First-principles data

r²SCAN+rVV10 run on bare (0001) surface of α-Al2O3, C atom (bonded to 3 H and C; C-C 1.49 Å) of intact adsorbed acetone, adsorbed at an areal density of 0.73/nm² finished: d(C–H) = 1.09 Å, height z (z = 0 at the top heavy atom of the adsorbate-free surface) = 4.5 Å